Simulation summary

SiTeO4 (P21/m, monoclinic) / derived from HSE06, and from the study of self-trapping (r2SCAN+rVV10, with the carrier's self-interaction removed) / calculated band gap less the depth of the self-trapped hole's level: 3.04 eV